We ran rev-vdW-DF2 on r²SCAN+rVV10 geometries on the reaction Si-N + H2 → Si-H + H-N of one molecule with one Si-N bond in silicon-rich hydrogenated amorphous silicon nitride (SiN:H) with 13% H (modelled as Si52N56H16) (at one 1.79 Å bond picked for a low product, with the attacked Si bonded to 3 N and 1 Si, and the leaving N to 3 Si at angles of 111° and 128° to the bond) (remark: the same calculation in r2SCAN+rVV10 missed its lab check on reaction energies; the glass is a bond-switching model) and found that its ΔE_rxn (vs. free molecule + empty glass, negative = favourable) is -0.52 eV.
We ran LDA on (Zn, Nb)-codoped GaN in the rocksalt structure (4.17% and 2.08% of cation sites, respectively) (stress-free, Ga45Zn2NbN48 SQS supercell, one configuration) (remark: the same calculation in r2SCAN+rVV10 missed its lab check) and found that its total energy difference with respect to the wurtzite phase is 820.1 meV per formula unit.
When a F interstitial defect in monoclinic indium gallium zinc oxide (InGaZnO4) in P2/m (Ga and Zn ordered in rows, charge +2, spin 3/2, about Cs symmetry, nucleus: Zn with 5 O at 1.95 to 2.24 Å, 4.98 Å from the atom with the most spin, mean of 2 alike) is calculated with r²SCAN on HSE06 geometries (remark: the isotropic part lacks core polarization), the isotropic part of the zinc-67 hyperfine coupling is -7.80 MHz and the Zn-67 anisotropic HFCC A_dip (A∥ = A_iso + 2A_dip) is 0.90 MHz.
We ran r²SCAN+rVV10 on Pca2₁ HfO2 ((001) thin film under -1% epitaxial strain, equal biaxial, single-domain, Cartesian 1 along the longest lattice vector, 3 along +P with fluorite as the zero of polarization) (remark: not checked against measurements) and found that its C11 is 455 GPa, its C22 is 427 GPa, its C33 is 425 GPa, its C23 is 146 GPa, its C13 is 136 GPa and its C12 is 186 GPa.
When t-phase (P42/nmc) ZrO2 with Al and Sc dopants on 3.12% and 3.12% of the cation sites and compensating vacancies on 1.56% of the O sublattice (stress-free, Zr30AlScO63 SQS supercell, one configuration) is calculated with r²SCAN (remark: not checked against measurements), the ε_∞ (mean) is 5.00.
When a-Al2O3/a-In3GaZn2O8 interface with a nearby oxygen vacancy (distance to interface 2 = 0.4 Å, in a-Al2O3, nearest neighbors 2 × Al, 2 × Zn) is calculated with TASK (remark: one site in one model; one charge is only metastable; a lower structure may be missing; the same calculation in HSE06 missed its lab check), the ε(+2/+1) − E_VBM, a-In3GaZn2O8 is 3.49 eV and the ε(+2/0) − E_VBM, a-In3GaZn2O8 is 2.53 eV.
We ran r²SCAN+rVV10 on the etch step (*O)2SiF2 + CH3F(g) → (*O)SiF3 + *OCH3 (CH3F breaking the Si-O back bond; once the site has reacted with 1 HF) on amorphous SiO2 with 4.1 OH per nm² (at the Si that starts bonded to F at 1.57, F at 1.58, O at 1.60 and O at 1.61 Å, whose 1.61 Å bond breaks, 1.45 nm² cell) (remark: one patch of a glass that a learned potential made; one site of one small amorphous model; the surface is metastable, as it has a lower form) and found that its position of the slab's highest filled level prior to reaction, with the vacuum level set to zero is -8.03 eV, its vacuum-aligned LUMO level of the starting slab is -1.70 eV and its difference in outward supercell dipole between the transition state and the starting surface (TS minus surface) is 0.02 e Å.
We ran harmonic transition-state theory on rev-vdW-DF2 on the reaction Mo(CH2CHCH2)Cp(CO)* → MoCp(CO)* + CH2CHCH2* on Mo(111) (remark: this method missed its lab check on barriers; further bonds break past the saddle) and found that its log10 of the rate constant of the forward reaction in s⁻¹ at 200 °C is 9.9, its log10 of the rate constant of the forward reaction in s⁻¹ at 300 °C is 10.6, its log10 of the rate constant of the forward reaction in s⁻¹ at 400 °C is 11.1 and its log10(k_rev/s⁻¹) at 300 °C, per site at unit coverages is 7.5.
We ran scalar-relativistic r²SCAN on an isolated pair of neutral Ne and Na atoms (lowest electronic state found) and found that its HOMO level at 0.8 Å separation is -3.70 eV, its HOMO level at 0.9 Å separation is -3.25 eV, its HOMO level at 1 Å separation is -2.92 eV, its HOMO level at 1.1 Å separation is -2.86 eV, its HOMO level at 1.2 Å separation is -2.83 eV and its HOMO level at 1.3 Å separation is -2.81 eV.
When the gas-phase reaction La(SMe)3 → La(SMe)2 + SMe is calculated with ωB97M-V//PBE0-D3(BJ) (remark: not checked against measurements), the BDE at 298 K is 382.8 kJ mol⁻¹, the reaction Gibbs free energy at 298 K and 1 bar is 329 kJ mol⁻¹, the reaction Gibbs free energy at 500 K and 1 bar is 290 kJ mol⁻¹ and the reaction Gibbs free energy at 700 K and 1 bar is 251 kJ mol⁻¹.
When wurtzite Al0.83Sc0.17N doped with 16.7% Ga on the cation sites (stress-free, Al32Sc8Ga8N48 SQS supercell, one configuration) is calculated with r²SCAN+rVV10, the mean BEC of N perpendicular to c is -2.66 e and the mean BEC of N along c is -2.81 e.
When HfO2 (polar orthorhombic Pca2₁) doped with Cr on 12.5% of the cation sublattice and charge-balanced by vacancies on 3.12% of O sites (at zero stress, single quasirandom Hf28Cr4O62 supercell without domain walls, tensor axes: 1 long axis, 3 along P (P = 0 in fluorite)) is calculated with r²SCAN+rVV10 (remark: not checked against measurements), the C44 is 83 GPa, the C55 is 76 GPa and the C66 is 110 GPa.
When a free-standing (01-12) film of 8 cation layers cut from α (corundum, R-3c) Al2O3 (indexed on a 4.8 × 4.8 × 13.0 Å cell, at +2% biaxial strain, bare) is calculated with r²SCAN+rVV10 (remark: not checked against measurements), the mean QTAIM charge of the cations in cation plane 1 from the surface (top and bottom averaged) is 2.50 e, the mean QTAIM charge of the cations in cation plane 2 from the surface (top and bottom averaged) is 2.51 e, the mean QTAIM charge of the cations in cation plane 3 from the surface (top and bottom averaged) is 2.52 e and the mean QTAIM charge of the cations in cation plane 4 from the surface (top and bottom averaged) is 2.52 e.
When the gas-phase reaction V(NtBu)(NMe2)3 → V(NtBu)H(NMe2)2 + MeN=CH2 is calculated with CCSD(T)//PBE0-D3(BJ) (remark: not checked against measurements), the reaction enthalpy at 298 K is 177.3 kJ mol⁻¹.
We ran r²SCAN on Zr on Dy's site in Dy2O3 in Ia-3 (on the 8a site with 6 O neighbours at a mean 2.28 Å) and found that its unpaired electron count excluding 4f shells at charge +1 is 0.0 and its unpaired electron count excluding 4f shells at charge 0 is 1.
When the mean line of the regular Hf atoms inside the amorphous HfO2 in a stack of a-HfO2/a-Al2O3 stack is calculated with r²SCAN ΔSCF on HSE06 geometries (remark: one small model of the interface), the Hf 4f binding-energy shift from gaseous HfF4, with the solid referenced to the VBM of amorphous HfO2 and the gas to the vacuum level is -10.76 eV.
When B on Al's site next to interstitial H in wurtzite AlN in P63mc (charge +1, Cs symmetry, local vibrational mode: the highest of 3, mainly a stretch of N-H) is calculated with PBEsol at r²SCAN's lattice, the harmonic vibrational frequency is 3405 1/cm.
When the gas-phase ion-pair formation e⁻ + Rh(allyl)(CO)3 → Rh(CO)3⁻ + allyl⁺ + e⁻ is calculated with PBE0-D3(BJ)//ωB97X-D3(BJ) (remark: not checked against measurements), the reaction threshold energy from thermochemistry at 0 K is 8.08 eV.
We ran transition-state theory on rev-vdW-DF2//r²SCAN+rVV10 (no better than guessing on published processes) on the initial uptake of (benzene)(1,3-cyclohexadiene)ruthenium with no inhibitor on Cu2O(100) with 5.6 bridging OH per nm² (a model of copper's native oxide) versus amorphous SiO2 with 4.1 OH per nm² (precursor at 10 Pa) (remark: this method missed its lab check on sticking probabilities; first steps on ideal surfaces, not a film's selectivity; one patch of a glass that a learned potential made; the limits are for a further step that takes 1 s or no time; the slab has a lower form; this approach missed its lab check on selectivity; uptake on SiO2 may be too low; uptake on oxidised Cu is rough) and found that its lower limit of log10 of the uptake rate on oxidized Cu over that on SiO2 at 150 °C is -10.4, its lower limit of log10 of the uptake rate on oxidized Cu over that on SiO2 at 250 °C is -8.2, its lower limit of log10 of the uptake rate on oxidized Cu over that on SiO2 at 350 °C is -6.7, its upper limit of the base-10 logarithm of the uptake rate on oxidised copper relative to SiO2 at 150 °C is -7.0, its upper limit of the base-10 logarithm of the uptake rate on oxidised copper relative to SiO2 at 250 °C is -2.8 and its upper limit of the base-10 logarithm of the uptake rate on oxidised copper relative to SiO2 at 350 °C is 0.0.
When the aqueous-phase conversion of [W(OH)3(H2O)3]⁺ to [W(OH)4(H2O)2] with release of H⁺ is calculated with ωB97M-V/SMD//B3LYP-D4 with no outer waters and a literature proton hydration energy (remark: this method missed its lab check; the method's mean absolute error on like measurements is 4.1 log units), the acid dissociation exponent at 25 °C is 1.8 and the standard reaction free energy ΔG° at 25 °C is 10.4 kJ mol⁻¹.
We ran r²SCAN+rVV10 on a surface Al atom (bonded to 9 Al, and to O of the adsorbate; 0.2 Å above the adsorbate-free surface's top heavy atom; one of 3 alike) beside intact adsorbed O3 on bare Al(111) (coverage 0.91 per nm²) (remark: at best metastable, as a reacted form is lower) and found that its shortest Al–Al bond is 2.75 Å, its largest bonded Al–Al distance is 2.99 Å and its d(Al–O_ads) is 1.83 Å.
We ran PBEsol ΔSCF on r²SCAN+rVV10 geometries on a Cl atom (in Cl5W; bonded to W; Cl-W 2.32 Å) of reacted WCl6 (split into Cl5W (on Ir and O) and Cl (on Ir)) on Ir(111) slab with a p(2×2) array of O adatoms in threefold fcc positions (¼ monolayer) (areal coverage of 0.98 per square nanometer) (remark: not checked against measurements; other products may be lower) and found that its Cl 2p3/2 binding energy shift relative to Cl bonded to W in gas-phase WCl6 (work function of the adsorbate-free surface added) is -2.13 eV.
When the reaction [C4H11O3Si]* + Mo(CO)6 → [C4H11O3Si]Mo(CO)5* + CO at a full inhibitor layer of butyltrihydroxysilane (bound by Si(nBu)(OH)3 + NH2* → SiC4H11O3* + NH3; 3.4 per nm²), less one molecule per cell, on amorphous Si3N4 film surface with NH2 and NH site densities of 4.3 and 4.3 nm⁻², respectively (slab cell with a surface area of 1.16 nm²) is calculated with optB88-vdW//r²SCAN+rVV10 (remark: not checked against measurements; its edge-sharing tetrahedra may be unusually reactive; one patch of a glass that a learned potential made; the reference layer relaxed to a lower form; the separated products may be too high; the slab has a lower form), the overall reaction energy, separated reactants to separated products is 0.12 eV.
When the gas-phase reaction Zr(OMe)3(OtBu) → Zr(OH)(OMe)3 + Me2C=CH2 is calculated with ωB97M(2)//PBE0-D3(BJ) (remark: not checked against measurements), the reaction enthalpy at 298 K is 75.2 kJ mol⁻¹.
We ran ωB97M-V/SMD//B3LYP-D4 on the aqueous cleavage of the Si-O bond of SiF3-OB(OH)3⁻ (a cluster model of borosilicate glass) by HF with H3O⁺ (3 more waters included explicitly, 1 mol dm⁻³ etchant with its components already associated, proceeds associatively) (remark: this method missed its lab check) and found that its Gibbs free energy change at 25 °C from the separated reactants to transition state 4 (H-transfer step) is -34.6 kJ mol⁻¹, its ΔG of adduct intermediate IM4 with respect to the separate reactants at 25 °C is -36.9 kJ mol⁻¹, its Gibbs free energy of the fifth transition state (Si–O bond cleavage) relative to the separated reactants at 25 °C is -26.0 kJ mol⁻¹ and its Gibbs free energy change from the separated reactants to the product complex at 25 °C is -41.2 kJ mol⁻¹.
We ran ωB97M-V//ωB97X-D3(BJ) on the gas-phase dissociative electron attachment e⁻ + c-C4H3F5 → C4H2F5 (SMILES FC1[CH]C(F)(F)C1(F)F) + H⁻ (parent molecule: 1,1,2,2,3-pentafluorocyclobutane) (remark: not checked against measurements) and found that its reaction threshold energy from thermochemistry at 0 K is 3.63 eV.
We ran rev-vdW-DF2 on an ordered monolayer of the carboxylic acid C13H26O2 (R-COOH → RCOO* + H*, R = dodecyl, H* on a surface anion) on pristine (111) face of Cu2O (coverage 3.23 molecules nm⁻², 1 per surface cell) (remark: this kind of calculation missed its lab check; a non-stoichiometric surface may be more stable; protons moved, so the layer isn't quite the equation's product; includes a rearrangement of the surface) and found that its z_max(molecules) − z_max(uncoated surface), excluding H atoms is 11.8 Å.
We ran RPBE ΔSCF on r²SCAN+rVV10 geometries on an O atom (in CO; bonded to C, and to W of the surface) of reacted tricarbonyl(1,3-cyclohexadiene)ruthenium (split into C8H8O2Ru (on W) and CO (on W)) on bare W(110) surface (areal coverage of 0.88 per square nanometer) (remark: its lab check passed, but had no case like this; other products may be lower) and found that its E_B(O 1s) (E_F = 0, calibrated to one experimental line) is 531.02 eV.
We ran HSE06 on r²SCAN+rVV10 geometries on a freestanding (001)-oriented Hf0.5Zr0.5O2 thin film 8 cation layers thick, cut from the ferroelectric orthorhombic Pca2_1 phase (P_s along c, interleaved Hf and Zr atomic layers, H⁺(ads) on the negative surface and OH⁻(ads) on the positive, 1 each per 26 Å² cell) (remark: not checked against measurements; sensitive to the arrangement of H; the k-mesh can miss a band edge) and found that its IE (positive polar face) is 7.48 eV, its ionization potential (IP) of the negative polar face is 7.09 eV, its electron affinity E_vac − E_C on the side with positive bound polarization charge is 2.38 eV, its electron affinity E_vac − E_C on the side with negative bound polarization charge is 1.99 eV and its theoretical energy gap (counting any surface states) is 5.10 eV.
When the gas-phase dissociative electron attachment e⁻ + LaCl2I → LaCl2⁻ + I is calculated with B2GP-PLYP-D3(BJ)//ωB97X-D3(BJ) (remark: not checked against measurements; includes a large, rough spin-orbit shift), the reaction threshold energy from thermochemistry at 0 K is 2.65 eV.
When a Ge vacancy close to the interface of a Si0.5Ge0.5 epilayer pseudomorphically strained to Si(001) (2.1 Å deep in Si0.5Ge0.5 from interface 1, site coordinated by 2 Ge and 2 Si) is calculated with HSE06 (remark: one site in one model; this method missed its lab check), the Fermi level position above the Si0.5Ge0.5 VBM where the stable charge state changes between 0 and -1 is 0.30 eV, the E_CBM(Si0.5Ge0.5) − ε(0/-1) is 0.43 eV, the thermodynamic charge-state transition energy (0/-1) from the top of the silicon valence band is 0.81 eV, the (0/-1) charge transition level below the CBM of Si is 0.31 eV, the Fermi level position above the Si0.5Ge0.5 VBM where the stable charge state changes between -1 and -2 is 0.45 eV and the E_CBM(Si0.5Ge0.5) − ε(-1/-2) is 0.29 eV.
We ran r²SCAN+rVV10 on a freestanding (101)-oriented ZrO2 thin film 16 cation layers thick, cut from the ferroelectric orthorhombic Pca2_1 phase (c as the polar axis, unpassivated, surface polarity assigned as cleaved) (remark: not checked against measurements; the film left that phase as it relaxed, and what it became depends on the search; the k-mesh can miss a band edge) and found that its IE (positive polar face) is 6.42 eV, its ionization potential (IP) of the negative polar face is 6.41 eV, its electron affinity E_vac − E_C on the side with positive bound polarization charge is 2.43 eV, its electron affinity E_vac − E_C on the side with negative bound polarization charge is 2.43 eV and its theoretical energy gap (counting any surface states) is 3.99 eV.